Electrons in Ag2ZnGeS4 (Pmn21) was studied in r2SCAN with spin–orbit coupling, where its Seebeck coefficient at 600 K and a carrier concentration of 1e+18 cm⁻³ equals -378 μV K⁻¹, its Seebeck coefficient at 600 K and a carrier concentration of 1e+19 cm⁻³ equals -192 μV K⁻¹ and its Seebeck coefficient at 600 K and a carrier concentration of 1e+20 cm⁻³ equals -65 μV K⁻¹.

Within HSE06 with spin–orbit coupling, p-type carriers in SnO (Pbcm) is found to have a peak τ-scaled power factor σS²/τ at room temperature of 23 ×10¹⁰ W/(m K² s), a peak τ-scaled power factor σS²/τ at 600 K of 51 ×10¹⁰ W/(m K² s) and a peak τ-scaled power factor σS²/τ at 900 K of 74 ×10¹⁰ W/(m K² s).

Within r2SCAN, BaNdInO<sub>4</sub> (P2<sub>1</sub>/c) is found to have a mean vibrational wavenumber of the Ba sublattice of 95 cm^-1, a mean vibrational wavenumber of the Nd sublattice of 144 cm^-1, a mean vibrational wavenumber of the In sublattice of 182 cm^-1 and a mean vibrational wavenumber of the O sublattice of 352 cm^-1.

Gd<sub>2</sub>W<sub>4</sub>O<sub>15</sub> (P2<sub>1</sub>/c) was studied in r2SCAN (remark: without LO-TO splitting), where its highest phonon wavenumber at q = 0 (without LO–TO splitting) equals 1009 cm^-1.

Within r2SCAN, MgNb<sub>2</sub>O<sub>6</sub> (P2<sub>1</sub>/c) is found to have a phonon cut-off frequency ν<sub>max</sub> of 876 cm^-1, a frequency of the highest longitudinal optical (LO) mode at the Γ point of 876 cm^-1, a centroid of the phonon DOS of 392 cm^-1, a Debye temperature from the first moment of the phonon density of states of 751 K, a width of the largest phonon bandgap of 33 cm^-1 and a zero-point energy (ZPE) of 72.8 meV per atom.

Sr<sub>2</sub>Bi<sub>2</sub>Se<sub>5</sub> (P-3m1) was studied in r2SCAN+rVV10 and r2SCAN, where its position of the strongest infrared absorption band equals 103 cm^-1, its IR intensity of the most intense mode equals 1149 km/mol, its total infrared absorption intensity equals 2807 km/mol and its highest polar LO phonon frequency equals 212 cm^-1.

CrVO4-type TiPO<sub>4</sub> (Cmcm) (for T = 300 K) was studied in r2SCAN+U, where its phonon frequency at which cumulative κ<sub>lat</sub> reaches 50% of the total equals 104 cm^-1 and its phonon frequency at which cumulative κ<sub>lat</sub> reaches 90% of the total equals 241 cm^-1.

Sr<sub>3</sub>MnSn<sub>2</sub>O<sub>9</sub> (P-3m1) was studied in HSE06, where its ε<sub>∞</sub> equals 4.51, its refr. index equals 2.12, its Δn equals 0.017, its reflectance R (hν < E<sub>g</sub>) equals 0.130 and its optical polarizability equals 24.2 Å³ per formula unit.

high-pressure orthorhombic FeP<sub>4</sub> was studied in r2SCAN, where its elastic modulus c<sub>11</sub> equals 373 GPa, its elastic modulus c<sub>12</sub> equals 93.7 GPa, its elastic modulus c<sub>13</sub> equals 32.8 GPa, its elastic modulus c<sub>22</sub> equals 313 GPa, its elastic modulus c<sub>23</sub> equals 16.5 GPa and its elastic modulus c<sub>33</sub> equals 359 GPa.

beta-AgVO<sub>3</sub> (Cm) was studied in r2SCAN, where its position of the strongest infrared absorption band equals 490 cm^-1, its IR intensity of the most intense mode equals 1910 km/mol, its total infrared absorption intensity equals 5324 km/mol and its highest polar LO phonon frequency equals 919 cm^-1.

AgAlP2Se6 (C2) was studied in r2SCAN+rVV10 and r2SCAN (remark: signs depend on the cell's orientation), where its d<sub>14</sub> equals 0.8 pC/N, its d<sub>16</sub> equals 6.0 pC/N, its d<sub>21</sub> equals 2.8 pC/N, its d<sub>22</sub> equals -2.8 pC/N, its d<sub>23</sub> equals 0.3 pC/N and its d<sub>25</sub> equals -1.1 pC/N.

Within r2SCAN, RaAc<sub>2</sub>PtO<sub>5</sub> (P4/mbm) is found to have an rms thermal displacement of O atoms parallel to c at 298 K of 0.092 Å and a 298 K rms displacement ⟨u_⊥c²⟩^(1/2) of oxygen atoms of 0.100 Å.